layered hexagonal (held flat) AlN with Si on 6.25% of the cation sites and compensating vacancies on 2.08% of the cation sites, clamped to the wurtzite phase's (0001) plane at +3% biaxial strain, one quasi-random Al44Si3N48 cell
functional: DFT (LDA)
remark: not checked against measurements
lattice parameter a: 3.172 Å
c-axis length: 4.218 Å

IrSi (Pnma), iron hopping between interstitial positions, axes b < a < c
functional: DFT-r2SCAN
Bader atomic charge of iron in the transition-state configuration: 0.45 e
transition-state iron magnetic moment: 2.90 Bohr magnetons
defect relaxation volume in the saddle-point configuration: 14.5 Å3
d$_{min}$(Fe-Si) at the TS: 2.22 Å
d$_{min}$(Fe-Ir) at the TS: 2.42 Å